Q: What does PBEsol give for a F3 Na1(11-20) slab (R-3m, no. 166) (7.4 Å thick layer)?
A: The ionisation energy is 8.0 eV.

Q: What does PET-MAD-S 1.6 (machine-learned potential) give for a neutral La vacancy (14-fold site) in La5Pd2Ga (Fmmm) (32-atom cell, from the pure elements)?
A: The defect formation energy is 0.9 eV.